Computed values

Crystal, Symmetry, System, Method, Remark, Result
lead(II) oxide, "P6_3mc, no. 186", "nanosheet, 2 layers thick", r²SCAN+rVV10, doubtful, EA 2.4 eV
barium silver indium selenide BaAg2InSe4, "I-42m, no. 121", -, HSE06, -, theoretical band gap Eg 0.0 eV
La4YAu5 intermetallic, "P4/mmm, no. 123", "(101) face, thickness t = 14.4 Å", BEEF-vdW, -, WF 3.5 eV
Zr6RhSb2, P31m, "neutral Zr vacancy (13-fold site), 27-atom cell, from the pure elements", r²SCAN+SOC, doubtful: it includes the strain energy of another functional's geometry, defect formation energy 2.9 eV
MnPt2Ni4, P-1, -, r2SCAN, -, DOS near EF (about ±0.4 eV) 0.838 states/eV per atom; spin polarization P close to the Fermi level -60.01 %; maximum local spin moment 3.949 μ_B
Pt2Al3 intermetallic, "P-3m1, no. 164", "Pt-site Ru (RuPt), 1 out of 18", HISS, -, DOS near EF (about ±0.4 eV) 0.178 states/eV per atom
CrAl4 intermetallic, "I4/m, no. 87", -, r²SCAN+SOC, -, total magnetic moment per atom 0.1 μB per atom
Ta3Cr intermetallic, -, "film, in (110) orientation,, ca. 9 Å thick, outermost chromium exchanged for tungsten", optPBE-vdW, -, DOS near EF (about ±0.2 eV) 0.962 states/eV per atom
ScCu9Al2, C2/m, -, LDA, -, DOS near EF (about ±0.4 eV) 0.462 states/eV per atom
magnesium titanium sulfide MgTi4S8, "R-3m, no. 166", "S-site Cl (ClS) (3-fold site), 1 out of 32", vdW-DF3-opt1, -, DOS near EF (about ±0.4 eV) 0.511 states/eV per atom
Mg2Au4AgZn intermetallic, "P4/mmm, no. 123", "Mg-site In (InMg) (14-fold site), 1 out of 8", SevenNet-0 (machine-learned potential), -, substitutional energy 0.8 eV
In6AlP6As, P1, -, r2SCAN, -, lattice constant a 4.150 angstrom; b 7.184 angstrom; lattice constant c 12.46 angstrom
Sr2TeBr2, "R-3m, no. 166", "nanosheet, 2 layers thick", HSE06+D3, -, ionisation energy 6.4 eV
Rb2PdSe2, Immm, -, HSE06, doubtful: it includes the strain energy of another functional's geometry, E_f -1.0 eV/atom
silver tin antimonide Ag6SnSb, "P-6m2, no. 187", -, HSE06, -, DOS near EF (about ±0.4 eV) 0.237 states/eV per atom
titanium tin sulfide TiSnS4, "P3m1, no. 156", "neutral native S interstitial (S_i), 36-atom supercell", r²SCAN+D3(BJ), -, largest displacement of a host atom 1.076 angstrom
Sr5Pd2Ag, Fmmm, "neutral N interstitial, 32-atom cell", r2SCAN, -, largest displacement of a host atom 0.263 angstrom
Ti4IrCu intermetallic, "P4/mmm, no. 123", "(110) face, thickness t = 6.4 Å", r2SCAN, -, WF 4.0 eV
indium aluminum arsenide In2AlAs3, "P2_1, no. 4", "neutral missing As atom (VAs) (next to 1 Al and 3 In), 48-atom supercell", HSE06, -, theoretical max. energy gap near EF 1.053 eV; theoretical E_gap (HOMO-LUMO) 0.000 eV
lanthanum lutetium rhodium boride LaLuRh5B4, "Fmm2, no. 42", -, r2SCAN, -, DOS near EF (about ±0.4 eV) 0.310 states/eV per atom; formation energy referenced to the Fmmm phases of La2Rh5B4 and Lu2Rh5B4 17.74 meV atom⁻¹
beryllium mercury telluride BeHg4Te5, "I-4, no. 82", -, r2SCAN, doubtful: the gap is so narrow that the bands may be inverted, conduction-band effective mass 0.02 m0
francium lutetium selenide FrLuSe2, -, "film, in (11-20) orientation,, around 8 Å in thickness, indices relative to the ordered structure's axes, outermost Fr exchanged for Cs", PBEsol, -, ionisation energy 4.2 eV
Li2BaSiSTe3, "Cm, no. 8", -, r2SCAN, -, bulk modulus B 29 GPa
Ti3TaC2N2, "R-3m, no. 166", "neutral missing Ti atom (VTi) (next to 6 N), supercell size: 32 atoms, reference: pure elements", HSE06, doubtful: it includes the strain energy of another functional's geometry, defect formation energy 3.8 eV